Relaxed structures from a DFT study of interstitial H near the interface of amorphous La2O3 on amorphous HfO2

They can include metastable forms and reference structures, such as a clean host or a free molecule. Learned potentials proposed many of the starting structures, and made any amorphous part.

A periodic cell (HHf40La36O134, net moment 1 μB), relaxed in r2SCAN:
211
Lattice="11 0 0 0 11 0 0 0 24.8596" pbc="T T T"
O 4.416 6.167 0.34
Hf 9.536 7.119 0.284
O 8.208 2.233 0.375
La 1.094 4.834 0.38
O 0.458 7.476 0.756
O 0.534 10.82 0.841
La 7.594 10.567 0.947
La 4.466 1.965 1.095
O 0.285 2.965 1.51
La 7.416 4.403 1.45
O 8.777 8.481 1.496
O 9.495 5.551 1.578
O 5.849 8.591 1.608
O 2.73 8.643 2.004
O 6.011 0.503 2.384
O 4.762 3.62 2.662
La 0.723 0.746 2.926
O 3.155 0.856 2.854
O 1.517 5.644 2.878
La 4.005 5.998 2.871
O 6.427 5.902 3.048
La 0.706 7.877 3.138
La 4.375 9.767 3.167
O 9.356 0.15 3.37
O 8.106 3.537 3.539
La 10.584 4.165 3.547
La 7.644 7.79 3.463
La 7.545 1.315 4.073
O 9.726 7.739 4.413
O 1.092 9.926 4.425
O 1.057 2.506 4.485
La 3.57 2.523 4.554
O 4.128 7.792 4.695
O 6.831 9.614 4.822
La 6.428 4.567 5.036
O 3.991 4.832 5.02
H 6.106 10.096 5.287
O 5.825 2.393 5.612
La 9.804 10.034 5.68
O 10.254 4.364 5.801
O 7.368 6.521 5.86
O 8.577 0.968 6.218
La 2.462 10.276 6.281
La 2.693 6.267 6.469
O 0.807 7.638 6.484
La 9.68 6.47 6.573
O 2.84 1.707 6.731
La 0.523 2.553 6.85
La 5.698 7.845 6.86
O 0.462 10.792 7.176
La 6.682 1.1 7.545
O 1.802 4.426 7.635
O 9.216 8.733 7.622
O 3.466 8.587 7.687
O 4.509 5.647 7.857
O 6.15 9.799 7.949
La 3.953 3.297 8.223
La 0.511 8.674 8.607
O 6.457 3.118 8.749
O 9.774 5.987 8.887
O 0.614 2.331 9.263
O 6.243 7.357 9.435
O 4.445 1.082 9.513
La 4.368 9.733 9.547
O 7.626 0.457 9.621
La 7.943 9.077 9.557
La 7.74 4.975 9.688
La 0.609 4.824 9.918
O 1.817 6.991 9.922
O 2.093 10.177 9.902
La 4.127 6.278 10.131
La 9.802 1.04 10.223
O 3.001 3.895 10.374
O 10.199 9.549 10.371
O 9.318 3.477 10.544
La 2.205 1.343 10.658
La 6.186 1.946 11.106
O 5.884 4.317 11.196
O 3.937 8.466 11.581
La 1.368 8.791 11.765
O 8.082 5.703 12
O 8.362 1.279 12.127
O 0.147 1.407 12.21
O 3.892 1.614 12.312
O 7.629 9.588 12.262
O 0.989 4.686 12.444
O 10.844 7.12 12.358
O 4.34 5.836 12.531
La 9.55 3.361 12.865
La 3.117 3.809 12.902
Hf 6.383 5.166 12.963
La 8.698 7.714 13.019
O 2.054 10.729 13.169
O 7.146 3.284 13.363
Hf 4.228 7.672 13.4
Hf 8.016 0.024 13.562
O 6.017 0.757 13.599
O 6.259 7.223 13.671
O 2.213 7.545 13.663
Hf 0.75 6.181 13.85
Hf 3.899 0.365 13.964
Hf 0.419 0.627 14.091
O 9.853 9.918 14.085
O 4.425 9.441 14.436
O 9.603 1.564 14.529
O 1.363 2.309 14.642
O 5.227 4.368 14.557
O 10.596 4.581 14.741
O 2.381 5.054 14.929
O 7.849 5.805 14.87
O 4.15 2.012 15.026
Hf 6.254 2.428 14.958
O 10.266 7.261 15.001
O 7.638 8.994 15.436
O 4.482 7.069 15.515
O 7.499 0.788 15.648
Hf 6.596 7.156 15.778
O 2.712 10.874 15.889
Hf 1.117 3.728 16.004
Hf 9.701 8.966 16.016
O 8.066 3.337 16.062
O 10.972 0.033 16.164
Hf 4.124 4.912 16.168
Hf 9.36 5.432 16.156
Hf 3.956 9.122 16.425
O 5.124 0.061 16.47
Hf 9.278 1.467 16.62
O 5.437 2.995 16.882
O 2.908 3.444 16.896
O 0.372 5.703 16.895
O 8.627 7.195 17.029
Hf 6.831 10.298 17.047
Hf 3.742 1.535 17.166
O 10.658 2.926 17.173
O 2.228 8.39 17.182
O 5.766 8.486 17.249
O 5.914 5.58 17.252
O 8.832 10.471 17.418
Hf 1.426 10.354 17.518
O 3.317 6.069 17.659
O 10.828 8.93 17.698
Hf 7.092 3.659 17.859
O 1.813 1.387 18.028
O 8.733 4.896 18.06
O 7.903 1.821 18.195
Hf 1.396 6.654 18.297
O 3.477 10.345 18.254
O 1.389 4.531 19.003
Hf 4.809 6.266 18.992
O 6.219 10.376 18.988
O 4.564 1.719 19.144
O 10.111 1.052 19.185
Hf 0.544 2.645 19.174
Hf 8.845 6.545 19.181
O 8.426 8.53 19.193
Hf 9.83 10.014 19.306
O 0.918 10.278 19.53
O 10.811 7 19.642
O 6.814 6.527 19.682
O 6.985 3.418 19.857
O 4.391 4.576 19.858
Hf 4.438 10.829 19.948
O 2.672 6.675 20.1
O 4.745 7.979 20.078
Hf 6.647 8.669 20.139
Hf 8.408 1.865 20.339
O 9.898 3.33 20.294
O 1.681 2.629 20.848
Hf 5.208 2.865 20.804
Hf 2.381 4.703 20.829
O 8.421 10.757 20.757
O 10.299 9.159 21.238
O 3.126 9.69 21.171
O 9.021 5.902 21.263
O 5.711 9.991 21.414
O 0.595 5.254 21.485
Hf 1.188 9.984 21.452
O 6.671 1.697 21.645
O 4.091 1.096 21.663
Hf 3.567 7.678 21.839
O 7.514 7.985 21.795
Hf 10.761 7.067 21.918
O 3.666 3.527 22.067
Hf 10.074 4.071 22.248
O 6.047 4.294 22.243
O 9.07 2.21 22.401
Hf 7.289 5.969 22.442
O 1.489 8.163 22.412
Hf 8.506 9.614 22.525
O 2.931 5.885 22.6
O 1.049 0.462 22.694
O 5.32 6.731 22.697
Hf 2.424 2.062 22.863
Hf 4.953 10.737 23.128
O 0.617 3.174 23.352
O 8.335 4.419 23.357
O 9.644 8.135 23.353
Hf 7.231 2.588 23.468
Hf 4.445 4.811 23.614
O 10.537 5.789 23.626
O 4.066 8.851 23.663
O 6.657 9.449 23.853
O 8.993 10.798 23.956
O 3.313 0.608 24.116
O 6.029 0.991 24.225
O 7.373 6.643 24.422
O 3.037 3.475 24.481
La 10.409 1.504 24.556
O 5.836 3.658 24.67
Hf 5.643 7.78 24.659
La 1.865 9.27 24.85

A periodic cell (HHf40La36O134, charge +1), relaxed in r2SCAN:
211
Lattice="11 0 0 0 11 0 0 0 24.8596" pbc="T T T"
La 1.923 9.19 0.045
La 1.229 4.714 0.267
O 4.416 6.137 0.318
O 8.253 2.155 0.387
Hf 9.647 7.127 0.359
O 0.569 7.361 0.868
La 7.588 10.546 0.901
O 0.673 10.832 0.878
La 4.381 1.934 1.088
La 7.593 4.353 1.448
O 0.303 3.062 1.496
O 8.845 8.524 1.484
O 5.89 8.523 1.639
O 9.448 5.697 1.796
O 2.856 8.594 2.025
O 5.999 0.553 2.279
O 3.788 3.778 2.397
La 4.067 5.992 2.871
La 0.774 0.794 2.968
O 3.246 0.809 3.104
O 6.412 5.708 3.072
La 4.465 9.764 3.189
La 0.771 7.968 3.301
O 9.536 0.138 3.445
La 7.701 7.661 3.424
O 8.195 3.485 3.545
La 10.613 4.278 3.675
O 1.598 5.884 3.794
La 7.618 1.256 3.972
O 1.006 2.584 4.541
La 3.5 2.733 4.532
O 9.706 7.834 4.468
O 1.163 9.994 4.466
O 6.742 9.628 4.603
O 3.946 8.098 4.918
O 4.311 4.894 5.07
O 5.805 2.207 5.255
La 6.638 4.459 5.302
H 6.344 9.988 5.423
La 9.896 10.073 5.696
O 7.304 6.646 5.829
O 10.056 4.386 5.879
O 8.498 0.917 6.192
La 2.494 6.279 6.245
La 2.695 10.437 6.23
O 0.68 7.657 6.499
La 9.591 6.569 6.643
O 2.883 1.879 6.749
La 5.5 7.888 6.765
La 0.502 2.585 6.898
O 5.258 10.288 7.01
O 0.615 10.862 7.169
La 6.585 1.2 7.423
O 1.706 4.503 7.62
O 9.172 8.829 7.68
O 4.327 5.912 7.841
O 3.117 8.723 7.834
O 6.464 3.551 7.901
La 3.929 3.493 8.245
La 0.671 8.83 8.546
O 9.604 6.014 8.955
O 5.912 8.031 9.183
O 0.488 2.376 9.309
La 4.393 9.942 9.408
O 7.417 0.225 9.536
O 4.503 1.347 9.498
La 7.697 4.818 9.58
La 8.081 8.937 9.698
La 0.548 4.916 9.932
La 3.937 6.557 10.025
O 1.685 7.069 9.999
O 2.131 10.307 10.009
La 9.711 0.993 10.201
O 2.888 4.048 10.351
O 10.262 9.614 10.4
O 9.092 3.344 10.535
La 2.142 1.439 10.671
O 5.867 4.106 11.109
La 6.138 1.779 11.307
O 3.913 8.549 11.558
O 7.88 5.868 11.789
La 1.306 8.85 11.786
O 8.356 1.167 12.144
O 0.101 1.355 12.202
O 3.858 1.618 12.343
O 7.647 9.525 12.314
O 0.921 4.636 12.413
O 4.386 5.866 12.373
O 10.793 7.087 12.355
La 3.121 3.881 12.806
Hf 6.344 5.132 12.838
La 9.582 3.248 12.885
La 8.668 7.646 13.097
O 2.032 10.707 13.225
O 7.163 3.282 13.338
Hf 4.227 7.688 13.339
O 6.02 0.743 13.601
O 2.22 7.48 13.59
Hf 8.037 10.95 13.632
O 6.226 7.173 13.669
Hf 0.731 6.156 13.823
Hf 3.866 0.352 13.995
Hf 0.407 0.582 14.126
O 9.869 9.87 14.117
O 4.415 9.425 14.423
O 9.58 1.513 14.545
O 5.212 4.362 14.494
O 1.345 2.275 14.619
O 10.584 4.549 14.725
O 7.889 5.811 14.838
O 2.378 5.017 14.883
Hf 6.273 2.434 14.963
O 10.305 7.226 15.023
O 4.179 1.983 15.059
O 7.645 8.949 15.432
O 4.452 7.045 15.484
O 7.489 0.756 15.668
Hf 6.557 7.104 15.752
O 2.718 10.857 15.906
Hf 1.119 3.697 15.976
O 8.056 3.312 16.062
Hf 4.116 4.882 16.131
Hf 9.715 8.913 16.057
O 10.982 0.008 16.189
Hf 9.377 5.414 16.156
Hf 3.95 9.081 16.416
O 5.121 0.011 16.489
Hf 9.278 1.428 16.671
O 5.441 3 16.875
O 2.902 3.417 16.877
O 0.39 5.654 16.894
Hf 6.828 10.241 17.044
O 8.677 7.174 17.05
Hf 3.762 1.513 17.171
O 10.674 2.895 17.162
O 5.926 5.559 17.207
O 2.225 8.357 17.178
O 5.756 8.432 17.228
O 8.827 10.419 17.429
Hf 1.443 10.327 17.544
O 3.332 6.03 17.644
O 10.846 8.907 17.733
Hf 7.097 3.648 17.867
O 1.845 1.357 18.042
O 8.751 4.862 18.057
O 7.887 1.799 18.204
Hf 1.414 6.601 18.3
O 3.486 10.288 18.273
O 1.412 4.497 19.01
Hf 4.829 6.242 18.971
O 6.247 10.301 18.994
O 10.111 1.032 19.106
O 4.61 1.671 19.143
Hf 0.572 2.613 19.163
Hf 8.876 6.504 19.192
O 8.466 8.489 19.231
Hf 9.847 9.992 19.321
O 6.841 6.498 19.644
O 0.927 10.28 19.562
O 10.843 6.938 19.661
O 4.447 4.546 19.838
O 7.027 3.412 19.87
Hf 4.469 10.773 19.947
O 2.704 6.63 20.101
O 4.775 7.928 20.098
Hf 6.679 8.608 20.163
Hf 8.432 1.842 20.343
O 9.937 3.279 20.314
O 1.718 2.587 20.837
Hf 5.252 2.825 20.787
Hf 2.419 4.663 20.825
O 8.482 10.742 20.783
O 10.331 9.097 21.249
O 3.159 9.637 21.184
O 9.051 5.839 21.3
O 5.747 9.944 21.42
O 0.637 5.2 21.519
Hf 1.221 9.926 21.47
O 6.704 1.664 21.635
O 4.118 1.043 21.662
O 7.562 7.93 21.822
Hf 10.802 7.012 21.941
Hf 3.601 7.623 21.856
O 3.724 3.492 22.026
Hf 10.094 4.027 22.27
O 6.12 4.221 22.309
O 9.08 2.184 22.418
O 1.527 8.101 22.43
Hf 7.35 5.929 22.519
Hf 8.569 9.56 22.531
O 2.974 5.826 22.615
O 1.077 0.416 22.692
O 5.373 6.665 22.711
Hf 2.477 1.993 22.809
Hf 4.981 10.682 23.131
O 0.645 3.121 23.351
O 9.713 8.095 23.394
Hf 7.246 2.547 23.485
O 8.387 4.376 23.451
Hf 4.508 4.753 23.615
O 10.584 5.739 23.677
O 4.097 8.792 23.669
O 6.674 9.412 23.865
O 9.053 10.746 23.959
O 3.346 0.549 24.132
O 6.042 0.969 24.198
O 3.075 3.364 24.374
O 7.418 6.616 24.473
La 10.461 1.448 24.571
Hf 5.669 7.725 24.679
O 5.852 3.617 24.771

A periodic cell (HHf40La36O134, charge -1), relaxed in r2SCAN:
211
Lattice="11 0 0 0 11 0 0 0 24.8596" pbc="T T T"
La 1.912 9.28 0.003
Hf 9.524 7.082 0.24
O 4.36 6.2 0.318
O 8.236 2.261 0.373
La 1.113 4.868 0.384
O 0.465 7.482 0.632
O 0.524 10.784 0.846
La 7.771 10.553 1.033
La 4.577 1.944 1.136
O 0.3 2.992 1.499
O 8.914 8.444 1.549
La 7.44 4.345 1.562
O 9.505 5.571 1.59
O 5.835 8.476 1.637
O 2.714 8.569 2.05
O 6.014 0.345 2.268
O 3.118 0.879 2.811
O 1.451 5.75 2.776
La 3.875 6.364 2.819
La 0.641 0.809 2.898
O 5.485 3.041 2.995
O 6.253 5.863 2.966
La 0.479 7.957 2.998
O 9.128 0.335 3.053
La 4.398 9.86 3.14
La 7.582 7.704 3.425
La 10.628 4.22 3.581
O 8.232 3.668 3.687
La 7.366 1.459 3.99
O 0.868 9.954 4.345
O 9.659 7.766 4.43
O 1.039 2.485 4.482
La 3.555 2.459 4.608
O 3.822 4.887 4.728
O 4.145 7.885 4.659
O 6.924 9.524 4.804
La 6.245 4.603 5.006
H 6.193 10.178 5.13
O 7.287 6.553 5.743
La 9.651 10.058 5.658
O 10.502 4.51 5.836
O 8.428 1.01 6.09
O 5.473 2.721 6.133
La 2.356 10.242 6.181
La 2.612 6.194 6.436
O 0.778 7.622 6.496
La 9.6 6.5 6.556
La 5.627 8.01 6.64
O 2.739 1.662 6.718
La 0.539 2.554 6.868
O 0.359 10.795 7.132
La 6.63 1.042 7.542
O 3.416 8.643 7.603
O 9.177 8.752 7.585
O 1.889 4.378 7.665
O 4.516 5.667 7.728
La 4.046 3.263 8.123
O 6.153 9.716 8.053
La 0.472 8.681 8.576
O 6.501 3.051 8.905
O 9.782 6.011 8.881
O 0.598 2.335 9.265
O 4.432 1.051 9.486
La 4.285 9.708 9.503
O 7.65 0.421 9.6
O 6.34 7.182 9.624
La 7.913 9.016 9.58
La 7.754 4.978 9.728
La 0.629 4.837 9.918
O 1.84 7.007 9.901
O 2.029 10.201 9.893
La 4.177 6.22 10.101
La 9.802 1.01 10.224
O 3.016 3.907 10.417
O 10.172 9.51 10.379
La 2.22 1.381 10.617
O 9.378 3.486 10.565
La 6.19 1.934 11.07
O 5.886 4.314 11.235
O 3.935 8.472 11.569
La 1.365 8.783 11.742
O 8.363 1.274 12.121
O 8.131 5.646 12.068
O 0.157 1.381 12.208
O 3.883 1.599 12.315
O 7.627 9.582 12.282
O 0.993 4.687 12.449
O 10.849 7.116 12.359
O 4.348 5.842 12.534
La 9.554 3.365 12.858
La 3.137 3.814 12.881
Hf 6.394 5.155 12.985
La 8.704 7.709 13.018
O 2.053 10.693 13.2
O 7.154 3.271 13.39
Hf 4.234 7.678 13.38
Hf 8.014 0.028 13.563
O 6.018 0.744 13.619
O 6.268 7.22 13.679
O 2.224 7.538 13.654
Hf 0.76 6.178 13.847
Hf 3.896 0.359 13.962
Hf 0.419 0.613 14.079
O 9.851 9.913 14.093
O 4.433 9.438 14.444
O 9.603 1.556 14.532
O 1.367 2.293 14.644
O 5.229 4.36 14.569
O 10.605 4.58 14.75
O 2.385 5.052 14.935
O 7.847 5.8 14.9
O 4.154 1.999 15.038
Hf 6.255 2.413 14.967
O 10.272 7.259 15.005
O 4.487 7.066 15.519
O 7.643 8.988 15.455
O 7.504 0.784 15.662
Hf 6.595 7.154 15.783
O 2.727 10.869 15.907
Hf 1.125 3.715 15.995
Hf 9.71 8.965 16.021
O 8.08 3.33 16.076
O 10.982 0.027 16.168
Hf 4.123 4.913 16.168
Hf 9.372 5.431 16.165
Hf 3.966 9.119 16.431
O 5.135 0.054 16.488
Hf 9.287 1.467 16.615
O 5.447 2.981 16.896
O 2.913 3.44 16.899
O 0.38 5.701 16.909
O 8.65 7.197 17.042
Hf 6.842 10.291 17.057
Hf 3.752 1.528 17.173
O 10.672 2.92 17.18
O 2.237 8.386 17.19
O 5.916 5.574 17.261
O 5.772 8.478 17.266
O 8.843 10.478 17.427
Hf 1.436 10.35 17.524
O 3.326 6.066 17.669
O 10.835 8.933 17.705
Hf 7.101 3.656 17.865
O 1.823 1.383 18.037
O 8.74 4.896 18.068
O 7.925 1.825 18.211
Hf 1.406 6.646 18.306
O 3.486 10.342 18.269
O 1.404 4.53 19.014
Hf 4.816 6.262 19.001
O 6.223 10.381 18.996
O 10.131 1.051 19.216
O 4.566 1.721 19.162
Hf 0.562 2.644 19.182
Hf 8.854 6.552 19.178
O 8.432 8.536 19.199
Hf 9.842 10.018 19.314
O 0.931 10.274 19.538
O 10.82 7.011 19.646
O 6.823 6.526 19.684
O 6.989 3.424 19.866
O 4.402 4.577 19.881
Hf 4.443 10.83 19.962
O 2.683 6.672 20.11
O 4.752 7.976 20.086
Hf 6.65 8.671 20.137
Hf 8.419 1.87 20.347
O 9.91 3.335 20.297
Hf 5.218 2.862 20.821
Hf 2.391 4.697 20.846
O 8.423 10.762 20.758
O 1.701 2.626 20.856
O 10.308 9.172 21.243
O 3.131 9.684 21.169
O 9.028 5.913 21.253
O 5.725 9.996 21.424
O 0.603 5.262 21.475
Hf 1.198 9.99 21.463
O 4.106 1.095 21.687
O 6.69 1.705 21.654
Hf 3.572 7.674 21.847
O 7.499 7.988 21.795
Hf 10.767 7.076 21.911
O 3.677 3.525 22.091
Hf 10.094 4.077 22.247
O 6.056 4.275 22.279
O 9.084 2.219 22.414
Hf 7.294 5.971 22.431
O 1.495 8.17 22.421
Hf 8.491 9.623 22.528
O 2.932 5.88 22.609
O 1.086 0.461 22.72
O 5.323 6.718 22.692
Hf 2.458 2.055 22.899
Hf 4.997 10.747 23.154
O 0.647 3.177 23.346
O 8.354 4.44 23.339
O 9.609 8.116 23.322
Hf 7.244 2.622 23.481
Hf 4.45 4.811 23.64
O 10.544 5.781 23.608
O 4.089 8.857 23.66
O 6.678 9.462 23.878
O 9.038 10.799 23.94
O 3.354 0.599 24.15
O 6.056 1.035 24.219
O 7.387 6.655 24.408
O 3.071 3.467 24.525
La 10.427 1.521 24.552
O 5.85 3.7 24.736
Hf 5.663 7.784 24.651

A periodic cell (HHf40La36O134, charge +1), relaxed in r2SCAN:
211
Lattice="11 0 0 0 11 0 0 0 24.8596" pbc="T T T"
La 1.95 9.162 0.077
La 1.18 4.696 0.301
O 4.426 6.143 0.314
Hf 9.637 7.105 0.35
O 8.266 2.16 0.37
O 0.564 7.358 0.857
La 7.581 10.537 0.914
O 0.677 10.8 0.9
La 4.366 1.94 1.089
O 0.332 2.987 1.52
La 7.569 4.358 1.459
O 8.849 8.48 1.511
O 5.88 8.553 1.607
O 9.548 5.561 1.679
O 2.848 8.555 2.068
O 5.973 0.589 2.259
O 3.774 3.779 2.406
La 4.057 6.016 2.864
La 0.742 0.79 2.977
O 6.398 5.742 3.08
O 3.221 0.785 3.209
La 4.515 9.756 3.239
La 0.725 7.97 3.28
O 9.488 0.143 3.468
O 8.142 3.444 3.534
La 7.644 7.773 3.5
La 10.573 4.239 3.665
O 1.537 5.872 3.79
La 7.526 1.182 4.026
La 3.471 2.753 4.538
O 9.701 7.852 4.52
O 6.62 9.593 4.539
O 1.073 9.99 4.504
O 0.965 2.571 4.578
O 3.908 8.004 4.926
O 4.292 4.895 5.072
O 5.784 2.229 5.316
La 6.64 4.473 5.266
La 9.863 10.092 5.715
O 10.006 4.401 5.872
O 7.292 6.65 5.889
H 5.847 10.286 5.89
La 2.459 6.268 6.187
La 2.618 10.564 6.189
O 8.522 0.992 6.268
O 0.696 7.669 6.579
La 9.593 6.58 6.668
La 5.484 7.897 6.706
O 5.305 10.424 6.727
O 2.814 1.938 6.783
La 0.416 2.638 6.929
O 0.567 10.943 7.201
La 6.657 1.344 7.507
O 1.659 4.538 7.642
O 9.199 8.829 7.713
O 6.436 3.655 7.844
O 4.274 5.998 7.821
O 3.177 8.991 7.83
La 3.908 3.532 8.207
La 0.704 8.91 8.549
O 9.593 5.949 8.991
O 5.882 8.09 9.149
O 4.594 1.401 9.412
O 0.343 2.494 9.389
O 7.374 0.13 9.546
La 4.392 10.019 9.498
La 7.633 4.821 9.565
La 8.078 8.892 9.707
La 0.637 5.039 9.924
La 4.013 6.593 10.033
O 1.768 7.148 9.971
O 2.124 10.395 10.065
La 9.68 0.934 10.206
O 2.899 4.063 10.318
O 10.265 9.575 10.426
O 8.524 3.01 10.469
La 2.08 1.537 10.677
O 5.81 4.174 11.123
La 6.247 1.833 11.294
O 3.945 8.595 11.566
La 1.322 8.872 11.801
O 7.986 5.729 11.85
O 8.395 1.052 12.213
O 0.091 1.39 12.195
O 3.844 1.614 12.301
O 10.842 7.059 12.317
O 7.607 9.424 12.317
O 0.965 4.624 12.395
O 4.388 5.899 12.388
La 3.173 3.887 12.799
La 9.538 3.217 12.865
Hf 6.352 5.132 12.86
La 8.716 7.581 13.084
O 2.009 10.704 13.243
O 7.155 3.249 13.323
Hf 4.247 7.708 13.352
O 6.007 0.727 13.588
O 2.239 7.486 13.588
Hf 7.974 10.83 13.645
O 6.253 7.163 13.655
Hf 0.764 6.138 13.809
Hf 3.849 0.37 13.966
Hf 0.386 0.599 14.129
O 9.86 9.881 14.115
O 4.426 9.453 14.425
O 5.229 4.358 14.49
O 9.636 1.606 14.586
O 1.406 2.256 14.604
O 10.586 4.532 14.69
O 7.899 5.8 14.837
O 2.396 5.012 14.87
O 4.194 1.985 15.042
Hf 6.283 2.399 14.965
O 10.325 7.222 14.993
O 7.653 8.96 15.409
O 4.479 7.061 15.476
O 7.516 0.746 15.653
Hf 6.581 7.109 15.75
Hf 1.131 3.678 15.944
O 2.745 10.867 15.919
O 8.056 3.315 16.064
Hf 4.131 4.875 16.131
Hf 9.392 5.392 16.149
Hf 9.728 8.903 16.05
O 0 0.004 16.179
Hf 3.97 9.101 16.419
O 5.15 0.037 16.509
Hf 9.294 1.434 16.678
O 5.442 3.004 16.867
O 2.907 3.417 16.866
O 0.403 5.652 16.865
O 8.687 7.169 17.024
Hf 6.845 10.251 17.062
Hf 3.767 1.513 17.171
O 10.686 2.91 17.154
O 5.936 5.562 17.203
O 2.245 8.362 17.168
O 5.781 8.444 17.225
O 8.847 10.411 17.419
Hf 1.454 10.325 17.544
O 3.342 6.029 17.629
O 10.861 8.899 17.723
Hf 7.097 3.65 17.865
O 1.85 1.358 18.041
O 8.757 4.863 18.052
O 7.876 1.79 18.194
Hf 1.421 6.594 18.284
O 3.497 10.289 18.276
O 1.42 4.5 18.998
Hf 4.83 6.245 18.968
O 6.261 10.31 19.004
O 10.112 1.032 19.074
O 4.612 1.675 19.143
Hf 0.579 2.618 19.155
Hf 8.883 6.501 19.191
O 8.47 8.487 19.216
Hf 9.855 9.989 19.316
O 6.843 6.497 19.641
O 10.851 6.933 19.643
O 0.93 10.279 19.561
O 4.455 4.545 19.83
O 7.035 3.41 19.869
Hf 4.476 10.777 19.951
O 2.716 6.631 20.084
O 4.78 7.936 20.088
Hf 6.686 8.608 20.16
Hf 8.434 1.837 20.34
O 9.94 3.27 20.304
O 1.716 2.592 20.834
Hf 5.257 2.828 20.79
Hf 2.426 4.667 20.818
O 8.497 10.739 20.781
O 10.337 9.088 21.245
O 3.161 9.641 21.179
O 9.056 5.84 21.283
O 5.75 9.941 21.422
O 0.64 5.192 21.502
Hf 1.224 9.924 21.473
O 6.708 1.661 21.632
O 4.122 1.046 21.663
Hf 3.61 7.63 21.849
O 7.571 7.929 21.814
Hf 10.812 7.006 21.939
O 3.723 3.492 22.023
Hf 10.1 4.019 22.263
O 6.112 4.222 22.308
O 9.086 2.172 22.411
O 1.535 8.1 22.428
Hf 7.351 5.924 22.503
Hf 8.574 9.554 22.536
O 2.982 5.831 22.596
O 1.077 0.42 22.688
O 5.378 6.67 22.7
Hf 2.474 2.001 22.81
Hf 4.985 10.688 23.131
O 0.637 3.116 23.36
O 8.388 4.373 23.424
O 9.714 8.081 23.39
Hf 7.253 2.546 23.486
Hf 4.5 4.756 23.616
O 10.594 5.733 23.654
O 4.106 8.797 23.664
O 6.691 9.413 23.855
O 9.06 10.722 23.981
O 3.346 0.561 24.131
O 6.048 0.967 24.201
O 3.064 3.38 24.375
O 7.426 6.608 24.461
La 10.468 1.421 24.569
Hf 5.681 7.728 24.665
O 5.846 3.61 24.771
